| compound | space group | theory | remark | result |
|---|---|---|---|---|
| ordered Mg0.4Zn0.6S0.6Te0.4 | No. 160 | r2SCAN meta-GGA | - | hole effective mass mh* harmonically averaged over directions 0.342 m₀ |
| Li2MgSnSe2Te2 | No. 5 | r²SCAN+rVV10 | doubtful | hole effective mass mh* harmonically averaged over directions 0.643 m₀ |
| Al6AsP3Sb2 | No. 1 | DFT (PBEsol) | - | hole effective mass mh* harmonically averaged over directions 0.396 m₀; isotropic shear modulus μ (Hill approximation) 38.01 GPa; isotropic Young's modulus in the Voigt–Reuss–Hill (VRH) scheme 96.84 GPa; polycrystalline Poisson's ratio ν (Hill average) 0.274; HV (empirical estimate) 5.740 GPa |
| Cs2TeICl5 | I4mm | DFT (PBEsol) | - | hole effective mass mh* harmonically averaged over directions 1.584 m₀; isotropic shear modulus μ (Hill approximation) 5.91 GPa; isotropic Young's modulus in the Voigt–Reuss–Hill (VRH) scheme 14.95 GPa; highest Γ-point phonon frequency of the simulation cell 263.8 cm-1; polycrystalline Poisson's ratio ν (Hill average) 0.264; longitudinal sound speed in the polycrystalline material 2.210 km/s |
| AlGaTe3 | No. 36 | r²SCAN+D3(BJ) | - | hole effective mass mh* harmonically averaged over directions 0.546 m₀ |
| K3LuBi2O8 | No. 164 | r²SCAN+D3(BJ)-ATM | - | hole effective mass mh* harmonically averaged over directions 0.916 m₀ |
| Ba3PCl3 | No. 221 | GLLB-SC | - | hole effective mass mh* harmonically averaged over directions 0.462 m₀ |
| CuGaSiSe4 | No. 82 | mBJ | doubtful | hole effective mass mh* harmonically averaged over directions 0.667 m₀ |